Relaxed structures from a DFT study of Si on Ga's site next to a vacancy of Ga in GaAs (F-43m)

They can include metastable forms, forms that only their symmetry keeps from distorting, and reference structures, such as a clean host or a free molecule. Many lattices were held, and may come from another functional. Learned potentials proposed many of the starting structures, and made any amorphous part.

A supercell with the defect (32 As, 30 Ga and 1 Si atoms, net moment 2 μB), relaxed in r2SCAN:
63
Lattice="0 0 -11.3358 11.3362 0 0 0 -11.3362 0" pbc="T T T"
Ga 8.506 -8.511 -11.322
As 1.381 -9.957 -9.956
As 7.074 -9.92 -9.917
As 4.238 -7.101 -9.941
As 9.919 -7.082 -9.919
As 1.419 -4.266 -9.918
As 7.09 -4.238 -9.928
As 4.254 -1.417 -9.945
As 9.944 -1.385 -9.943
Ga 8.511 -11.292 -8.486
Ga 5.655 -8.492 -8.506
Ga 11.309 -8.507 -8.492
Ga 2.819 -5.69 -8.493
Ga 8.499 -5.653 -8.506
Ga 0.033 -2.823 -8.498
Ga 5.657 -2.822 -8.514
Ga 2.846 -0.029 -8.506
As 4.228 -9.903 -7.088
As 1.428 -7.122 -7.069
As 7.088 -7.084 -7.086
As 4.254 -4.25 -7.086
As 9.929 -4.242 -7.087
As 1.417 -1.4 -7.065
As 7.094 -1.424 -7.094
As 9.944 -9.932 -7.047
Ga 5.65 -11.328 -5.663
Ga 8.521 -8.486 -5.668
Ga 0.014 -5.673 -5.661
Ga 5.663 -5.669 -5.668
Ga 8.514 -2.821 -5.663
Ga 0.106 -11.242 -5.579
Ga 2.75 -8.589 -5.586
Ga 2.851 -2.794 -5.641
As 4.234 -7.096 -4.268
As 7.093 -4.255 -4.253
As 9.944 -1.394 -4.267
As 7.1 -9.908 -4.249
As 9.957 -7.119 -4.223
As 1.416 -4.222 -4.232
As 4.209 -1.342 -4.21
As 1.663 -10.149 -4.035
Ga 0.131 -8.601 -2.921
Ga 8.516 -5.684 -2.853
Ga 5.639 -2.8 -2.883
Ga 5.629 -8.525 -2.842
Ga 2.845 -5.657 -2.84
Ga 0.011 -2.769 -2.805
Ga 8.511 -0.022 -2.835
As 4.181 -10.005 -1.519
As 1.455 -1.267 -1.452
As 9.977 -9.951 -1.391
As 1.415 -7.092 -1.443
As 7.083 -7.102 -1.417
As 4.232 -4.209 -1.426
As 9.922 -4.25 -1.416
As 7.063 -1.406 -1.43
Ga 2.841 -8.545 -0.084
Ga 5.63 -11.292 -0.043
Ga 0.005 -5.675 -0.016
Ga 5.648 -5.65 -0.02
Ga 2.772 -2.785 -0.018
Ga 8.492 -2.813 -0.04
Si 0.019 -0.027 -0.02

A supercell with the defect (32 As, 30 Ga and 1 Si atoms, net moment 2 μB), relaxed in HSE06:
63
Lattice="0 0 -11.3358 11.3362 0 0 0 -11.3362 0" pbc="T T T"
Ga 8.508 -8.512 -11.325
As 1.375 -9.958 -9.954
As 7.073 -9.918 -9.922
As 4.236 -7.102 -9.943
As 9.917 -7.082 -9.921
As 1.416 -4.266 -9.916
As 7.091 -4.238 -9.926
As 4.253 -1.42 -9.936
As 9.95 -1.383 -9.95
Ga 8.513 -11.293 -8.492
Ga 5.657 -8.492 -8.508
Ga 11.305 -8.505 -8.492
Ga 2.821 -5.69 -8.493
Ga 8.499 -5.658 -8.505
Ga 0.03 -2.826 -8.499
Ga 5.661 -2.826 -8.509
Ga 2.843 -0.03 -8.505
As 4.22 -9.893 -7.095
As 1.422 -7.117 -7.072
As 7.086 -7.082 -7.086
As 4.252 -4.248 -7.085
As 9.921 -4.239 -7.089
As 1.405 -1.395 -7.068
As 7.094 -1.42 -7.093
As 9.942 -9.931 -7.048
Ga 5.66 -11.3 -5.679
Ga 8.521 -8.485 -5.668
Ga 0.005 -5.67 -5.662
Ga 5.663 -5.669 -5.667
Ga 2.825 -2.806 -5.654
Ga 8.513 -2.821 -5.659
Ga 0.102 -11.24 -5.574
Ga 2.738 -8.587 -5.587
As 4.225 -7.091 -4.274
As 7.089 -4.252 -4.251
As 9.943 -1.392 -4.265
As 7.104 -9.905 -4.246
As 9.957 -7.12 -4.223
As 1.409 -4.223 -4.228
As 4.241 -1.375 -4.248
As 1.67 -10.153 -4.036
Ga 0.137 -8.605 -2.923
Ga 5.624 -8.52 -2.859
Ga 8.515 -5.685 -2.852
Ga 5.648 -2.812 -2.858
Ga 2.843 -5.659 -2.838
Ga 0.015 -2.761 -2.801
Ga 8.516 -0.022 -2.831
As 4.183 -9.998 -1.505
As 9.983 -9.952 -1.389
As 1.408 -7.088 -1.444
As 7.076 -7.106 -1.419
As 4.227 -4.213 -1.418
As 9.925 -4.246 -1.418
As 7.066 -1.403 -1.424
As 1.474 -1.255 -1.448
Ga 2.826 -8.541 -0.078
Ga 5.629 -11.304 -0.032
Ga 0.003 -5.674 -0.013
Ga 5.65 -5.653 -0.016
Ga 2.771 -2.787 -0.007
Ga 8.496 -2.817 -0.037
Si 0.024 -0.024 -0.02

A supercell with the defect (32 As, 30 Ga and 1 Si atoms, net moment 2 μB), relaxed in PBEsol:
63
Lattice="0 0 -11.3358 11.3362 0 0 0 -11.3362 0" pbc="T T T"
Ga 8.502 -8.502 -11.327
As 1.386 -9.955 -9.956
As 4.255 -1.409 -9.957
As 7.07 -9.922 -9.927
As 4.241 -7.107 -9.944
As 9.924 -7.084 -9.917
As 1.431 -4.256 -9.929
As 7.09 -4.236 -9.931
As 9.941 -1.39 -9.939
Ga 8.51 -11.293 -8.487
Ga 5.658 -8.495 -8.504
Ga 11.314 -8.509 -8.488
Ga 2.821 -5.69 -8.495
Ga 8.498 -5.653 -8.51
Ga 0.036 -2.824 -8.5
Ga 5.653 -2.818 -8.52
Ga 2.847 -0.028 -8.507
As 4.235 -9.914 -7.079
As 1.442 -7.136 -7.056
As 7.096 -7.09 -7.084
As 4.255 -4.25 -7.086
As 9.937 -4.251 -7.086
As 1.425 -1.407 -7.056
As 7.094 -1.426 -7.095
As 9.958 -9.944 -7.037
Ga 8.527 -8.494 -5.664
Ga 0.024 -5.676 -5.657
Ga 5.666 -5.67 -5.671
Ga 8.514 -2.827 -5.67
Ga 0.125 -11.247 -5.557
Ga 2.757 -8.612 -5.562
Ga 2.879 -2.781 -5.625
Ga 5.636 -0.028 -5.644
As 7.094 -9.911 -4.25
As 4.239 -7.102 -4.263
As 7.086 -4.249 -4.251
As 9.947 -1.402 -4.265
As 9.969 -7.129 -4.216
As 1.423 -4.216 -4.231
As 4.132 -1.266 -4.153
As 1.723 -10.214 -3.971
Ga 0.149 -8.618 -2.921
Ga 8.516 -5.681 -2.857
Ga 5.613 -2.769 -2.918
Ga 5.62 -8.538 -2.82
Ga 2.846 -5.657 -2.839
Ga 0.02 -2.764 -2.79
Ga 8.507 -0.021 -2.837
As 4.119 -10.046 -1.585
As 1.474 -1.209 -1.503
As 9.973 -9.947 -1.394
As 1.418 -7.097 -1.439
As 7.078 -7.096 -1.42
As 4.23 -4.195 -1.435
As 9.923 -4.249 -1.418
As 7.048 -1.403 -1.437
Ga 5.607 -11.264 -0.073
Ga 2.857 -8.558 -0.096
Ga 0.005 -5.67 -0.014
Ga 5.64 -5.641 -0.025
Ga 2.759 -2.756 -0.046
Ga 8.487 -2.806 -0.048
Si 0.018 -0.032 -0.023

A supercell with the defect (32 As, 30 Ga and 1 Si atoms, net moment 2 μB), relaxed in RPBE:
63
Lattice="0 0 -11.3358 11.3362 0 0 0 -11.3362 0" pbc="T T T"
Ga 8.503 -8.504 -11.328
As 1.383 -9.96 -9.961
As 4.236 -7.113 -9.95
As 4.255 -1.409 -9.958
As 7.065 -9.925 -9.932
As 9.923 -7.084 -9.917
As 1.434 -4.255 -9.93
As 7.092 -4.235 -9.934
As 9.95 -1.385 -9.948
Ga 8.511 -11.294 -8.49
Ga 5.654 -8.496 -8.506
Ga 11.316 -8.51 -8.491
Ga 2.825 -5.69 -8.492
Ga 8.496 -5.653 -8.51
Ga 0.036 -2.825 -8.502
Ga 5.657 -2.815 -8.521
Ga 2.845 -0.03 -8.507
As 4.232 -9.914 -7.077
As 1.442 -7.139 -7.054
As 7.09 -7.088 -7.085
As 9.937 -4.252 -7.087
As 4.257 -4.241 -7.082
As 1.422 -1.408 -7.053
As 7.092 -1.422 -7.09
As 9.959 -9.944 -7.035
Ga 8.524 -8.49 -5.666
Ga 0.024 -5.676 -5.655
Ga 5.664 -5.669 -5.669
Ga 8.515 -2.827 -5.67
Ga 0.129 -11.239 -5.551
Ga 2.747 -8.621 -5.554
Ga 2.883 -2.77 -5.616
Ga 5.629 -0.029 -5.636
As 4.237 -7.104 -4.264
As 9.95 -1.402 -4.265
As 7.096 -9.911 -4.249
As 9.971 -7.134 -4.213
As 1.424 -4.215 -4.231
As 7.085 -4.247 -4.249
As 4.108 -1.237 -4.125
As 1.742 -10.238 -3.951
Ga 0.156 -8.629 -2.926
Ga 8.518 -5.68 -2.852
Ga 5.605 -2.761 -2.924
Ga 5.613 -8.545 -2.819
Ga 2.846 -5.658 -2.837
Ga 0.033 -2.753 -2.786
Ga 8.51 -0.021 -2.834
As 4.097 -10.075 -1.616
As 1.492 -1.183 -1.513
As 9.982 -9.952 -1.388
As 1.417 -7.101 -1.44
As 7.075 -7.1 -1.42
As 4.23 -4.192 -1.435
As 9.932 -4.243 -1.419
As 7.046 -1.404 -1.437
Ga 5.598 -11.261 -0.082
Ga 2.859 -8.572 -0.107
Ga 2.754 -2.75 -0.052
Ga 0.006 -5.671 -0.013
Ga 5.637 -5.641 -0.025
Ga 8.49 -2.803 -0.05
Si 0.025 -0.034 -0.026
